Li2Cd2BrCl5 (space group P1) by AM05 -> volume 22.0 Å³ per atom
rhombohedral RbFeO3 (space group R-3m, No. 166) by DFT-r2SCAN -> density of states within about 0.4 eV of the Fermi level 0.364 states/eV per atom, highest zone-centre vibration of the computed cell 705.4 cm⁻¹